r2SCAN predicts that a-NiTaBP (atomic ratio Ni:Ta:B:P = 44:31:18:7) (remark: a learned potential made the glass) has a harmonic heat capacity (500 K) of 0.274 J/(g K) and a harmonic heat capacity (600 K) of 0.279 J/(g K). r2SCAN predicts that amorphous Si95Al5 oxynitride with 52% N (remark: a learned potential made the glass) has a static dielectric constant of 6.131. r2SCAN+rVV10 predicts that melt-quenched amorphous Zn28.1In11.6Sn4.9O55.4 (remark: a learned potential made the glass; this method failed its lab check; its conductivities tend to be low) has a Allen-Feldman thermal conductivity (100 K) of 0.473 W/(m K), a Allen-Feldman thermal conductivity (150 K) of 0.611 W/(m K), a Allen-Feldman thermal conductivity (200 K) of 0.704 W/(m K), a Allen-Feldman thermal conductivity (250 K) of 0.767 W/(m K), a Allen-Feldman thermal conductivity (400 K) of 0.859 W/(m K) and a Allen-Feldman thermal conductivity (500 K) of 0.886 W/(m K). HSE06 predicts that the Cd_Hf defect in melt-quenched amorphous HfO2 (avg. over sites) (remark: this method missed its lab check; a learned potential made the glass; only 1 of 6 sites gave a value) has a vertical level above valence band (charge 0 to -1) of 5.48 eV and a vertical level below conduction band (charge 0 to -1) of 0.07 eV. r2SCAN+rVV10 gives melt-quenched amorphous Ta15.7Si8Ti7.1O69.3 (remark: a learned potential made the glass) a mean Born charge (O) of -2.31 e, a mean Born charge (Si) of 3.93 e, a mean Born charge (Ta) of 5.94 e and a mean Born charge (Ti) of 4.84 e. r2SCAN+rVV10 gives melt-quenched amorphous Si25.4Y16.2O25.1N33.3 (remark: a learned potential made the glass) a harmonic heat capacity (500 K) of 0.679 J/(g K) and a harmonic heat capacity (600 K) of 0.716 J/(g K). r2SCAN+rVV10 gives melt-quenched amorphous Zn34.7In12.2O53.1 (remark: a learned potential made the glass) a density of 6.003 g/cm³, a Young's modulus of 93.838 GPa, a mean coordination of the cations of 4.480, a mean bond length of 2.038 Å and a formation energy of -1.591 eV/atom. r2SCAN+rVV10 predicts that melt-quenched amorphous La14.1Al8.9Hf7.8Si6.3O62.8 (remark: a learned potential made the glass) has a density of 5.741 g/cm³, a Young's modulus of 91.503 GPa, a mean coordination of the cations of 5.724, a mean bond length of 2.190 Å and a formation energy of -3.520 eV/atom.